formula	space group	system	functional	remark	result
BaSr15	P4/mmm	neutral Sr vacancy (site 1 of 7), 32 atoms per supercell	HSE06	-	N(E) within ~0.4 eV of EF 1.088 states/eV per atom
Sc2In2GaN5	R-3m	neutral Sc vacancy, 30 atoms per supercell	HSE06	doubtful: a hybrid seldom loses a moment, so this one has probably kept a false state from its start	calculated width of the largest electronic gap close to EF 2.374 eV; calculated occupied-unoccupied gap 0.000 eV; total magnetic moment per cell 0.000 Bohr magnetons; maximum site-projected spin moment 0.339 Bohr magnetons
Li2PdZnO4	P2/m	-	HSE06	-	calculated VBM–CBM gap 1.86 eV
LaPtAs	I41md	(110) surface, 7.4 Å film	r2SCAN	-	specific surface energy 1.02 J m-2
SrAu3Sn2	C2/m	(001) surface, d_slab = 13.2 Å	PET-MAD-S 1.6 (machine-learned potential)	-	specific surface energy 0.64 J m-2
BaSiSe3	C2/m	(001) surface, d_slab = 21.3 Å	HSE06	-	calculated VBM–CBM gap 3.16 eV
FeCo3N	R-3m	-	N12	-	total magnetic moment per atom 1.45 μB/atom
Rh2PtNi	P4/mmm	Fe replacing Pt, 1-in-8 replacement	PBEsol	-	N(E) within ~0.4 eV of EF 1.421 states/eV per atom; total magnetic moment per cell 15.63 Bohr magnetons; maximum site-projected spin moment 2.744 Bohr magnetons
Ba2TaS2Se2	I4/mmm	-	r2SCAN+SOC	-	N(E) within ~0.2 eV of EF 0.459 states/eV per atom
PtCuGa4	P4/mmm	(101) surface, d_slab = 10.1 Å	HSE06	-	E_vac − EF 4.18 eV
Ti5Ga3	I4/mcm	(101) surface, d_slab = 11.1 Å	MACE-MPA-0 (machine-learned potential)	-	specific surface energy 1.71 J m-2
Ga6AlP3As4	Cm	Cd replacing Ga (site 3 of 6), 1-in-18 replacement	r2SCAN+rVV10	-	substitution energy E_sub 1.41 eV